Computed values

We ran PBEsol on GaSc₂N₃ (space group No. 71) and found that its θ_D from elastic constants is 740.1 K.
When NiAlSn (space group F-43m) is calculated with PBEsol, the θ_D from elastic constants is 369.5 K.
We ran PBEsol on SrBaTe₂ (space group No. 160) and found that its θ_D from elastic constants is 180.9 K.
When LiLu2TaO6 (space group P21/c) is calculated with PBEsol, the θ_D from elastic constants is 375.3 K.
When magnesium antimonate (space group No. 12) is calculated with PBEsol, the θ_D from elastic constants is 422.9 K.
When In₂B₃As₄Sb (space group No. 8) is calculated with MACE-MPA-0 (machine-learned potential), the θ_D from elastic constants is 219.9 K.
We ran PBEsol on VCu₂AgSe₄ (space group No. 111) and found that its θ_D from elastic constants is 209.8 K.
When BeNaP (space group No. 187) is calculated with PBEsol, the θ_D from elastic constants is 530.1 K.
When CaRa₃O₄ (space group No. 65) is calculated with optPBE-vdW, the θ_D from elastic constants is 248.7 K.
When ZnAgAu₂ (space group No. 166) is calculated with PBEsol, the θ_D from elastic constants is 185.2 K.
When NiZrP (space group No. 187) is calculated with PBEsol, the θ_D from elastic constants is 530.8 K.
When Al₂ZnTa (space group No. 119) is calculated with PBEsol, the θ_D from elastic constants is 438.6 K.